DFT results

Task: estimate the PBEsol result for interstitial B at the (101) twin boundary in C54 TiSi2 (one solute atom per 0.80 nm², with a the shortest axis and c the longest) (remark: not checked against measurements).
Answer: Rice-Wang change in the work of separation per solute atom (negative if embrittling) (solute at its most stable site on either fracture surface) -1.27 eV

Task: estimate the RPBE result for interstitial F at the Σ7 (321)[-111] symmetric tilt grain boundary in CsCl-type RuAl (areal solute density 1/1.00 nm⁻²) (remark: not checked against measurements).
Answer: Rice-Wang change in the work of separation per solute atom (negative if embrittling) (solute at its most stable site on either fracture surface) -3.04 eV

Task: estimate the r2SCAN result for Zn impurity at the Sigma 11 (113) symmetric tilt boundary about [1-10] in fcc Rh (areal solute density 1/0.84 nm⁻²) (remark: only its sign was checked against measurements).
Answer: Rice-Wang change in the work of separation per solute atom (negative if embrittling) (solute at its most stable site on either fracture surface) -0.54 eV and change in the work of separation per area (solute at its most stable site on either fracture surface) -0.10 J/m²

Task: estimate the PBEsol result for B at the Ru(0001)/TiN(111) coincidence interface with N-terminated TiN (1 solute per 1.01 nm², 16:13 surface unit cell match, twist angle 13.9°, TiN strain 0.3% and 0.3%) (remark: the same calculation in r2SCAN missed its lab check; an idealized interface, with no sites tried inside the TiN).
Answer: Rice-Wang change in the work of separation per solute atom (negative if embrittling) (solute on the Ru fracture surface) 0.04 eV

Task: estimate the RPBE result for Ru at the Mo(001)/TiN(001) coincidence interface (1 solute per 0.79 nm², 8:9 surface unit cell match, twist angle 45°, TiN strain -0.7% and -0.7%) (remark: the same calculation in r2SCAN missed its lab check; an idealized interface, with no sites tried inside the TiN).
Answer: Rice-Wang change in the work of separation per solute atom (negative if embrittling) (solute on the Mo fracture surface) 0.82 eV

Q: What does r2SCAN give for Si-segregated Mo(110)/Ti(0001) coincidence interface (1 solute per 1.05 nm², 15:14 surface unit cell match, twist angle 0.4°, Ti strain 1.4% and -0.6%) (remark: this method missed its lab check; an idealized interface, with no sites tried inside the Ti; the partner has distorted; the host has moments that may be an artifact)?
A: The Rice-Wang change in the work of separation per solute atom (negative if embrittling) (solute on the Mo fracture surface) is 0.22 eV and the change in the work of separation per area (solute on the Mo fracture surface) is 0.03 J/m².

Task: estimate the r2SCAN result for Ag substituting for Al at the Σ5 (210)[001] symmetric tilt grain boundary in L1_2-Al<sub>3</sub>Sc (areal solute density 1/1.12 nm⁻²) (remark: not checked against measurements).
Answer: Rice-Wang change in the work of separation per solute atom (negative if embrittling) (solute at its most stable site on either fracture surface) 0.39 eV, change in the work of separation per area (solute at its most stable site on either fracture surface) 0.06 J/m² and free-surface segregation energy from a substitutional site in bulk Al3Sc (negative if bound) (solute at its most stable site on either fracture surface) -0.20 eV

Q: What does PBEsol give for O solute atom at the Σ9 (221) symmetric tilt grain boundary about the [1-10] axis in body-centred cubic Mo (areal solute density 1/0.89 nm⁻²) (remark: only its sign in r2SCAN was checked against measurements)?
A: The Rice-Wang change in the work of separation per solute atom (negative if embrittling) (solute at its most stable site on either fracture surface) is -1.13 eV.

Q: What does RPBE give for interstitial H at the coincidence interface of Si-terminated CoSi2(111) with N-terminated wurtzite AlN(000-1) (1 solute per 1.10 nm², 9:13 surface unit cell match, twist angle 13.9°, AlN strain 0.7% and 0.7%) (remark: the same calculation in r2SCAN missed its lab check; an idealized interface, with no sites tried inside the AlN; the conductor would break within itself first; includes a transfer of charge that parted faces wouldn't have)?
A: The Rice-Wang change in the work of separation per solute atom (negative if embrittling) (solute on the AlN fracture surface) is -2.02 eV.

Q: What does PBEsol give for Pt at the Cu(111)/TiN(111) coincidence interface with N-terminated TiN (1 solute per 0.66 nm², 4:3 surface unit cell match, twist angle 30°, TiN strain -2.4% and -2.4%) (remark: the same calculation in r2SCAN missed its lab check; an idealized interface, with no sites tried inside the TiN)?
A: The Rice-Wang change in the work of separation per solute atom (negative if embrittling) (solute on the TiN fracture surface) is 2.39 eV.

Task: estimate the r2SCAN result for O at the coherent Ir(111)/Ru(0001) interface (1 solute per 0.77 nm², 1:1 surface unit cell match, twist angle 0°, Ru strain 0.5% and 0.5%) (remark: this method missed its lab check; an idealized interface, with no sites tried inside the Ru; the conductor would break within itself first).
Answer: Rice-Wang change in the work of separation per solute atom (negative if embrittling) (solute on the Ru fracture surface) -4.25 eV and change in the work of separation per area (solute on the Ru fracture surface) -0.89 J/m²

Task: estimate the RPBE result for Co-segregated Cu(111)/Ti(0001) coincidence interface (1 solute per 0.66 nm², 4:3 surface unit cell match, twist angle 30°, Ti strain -0.6% and -0.6%) (remark: the same calculation in r2SCAN missed its lab check; an idealized interface, with no sites tried inside the Ti; the conductor would break within itself first).
Answer: Rice-Wang change in the work of separation per solute atom (negative if embrittling) (solute on the Ti fracture surface) -0.07 eV